At the GGA-PBE level, Co3CuBi8 in R-3, rhombohedral shows a volume of 24 Å³/atom.
According to GGA-PBEsol, ordered Hf0.25Ti0.75O2 in Cm, monoclinic (+3.6% (001) biaxial strain, out-of-plane dimension fixed) has an electron effective mass of 0.88 m_e.
At the GGA-PBEsol level, LuMnHg2 in P4/mmm, tetragonal (under biaxial strain of +1% in the (100) plane) shows a lattice constant c of 6.882 Å, a density of 12.97 g/cm³, a mean distance to the nearest neighbour of 2.921 Å, a shortest distance from Mn to its first shell of neighbours of 2.867 Å, a longest distance from Mn to its first shell of neighbours of 2.867 Å and a strain normal to the (100) plane of -1.280 %.
According to HSE06@PBE, spinel ZnGa2O4 (+2.4% strain applied along the [111] axis) has a theoretical smallest direct gap of 4.255 eV.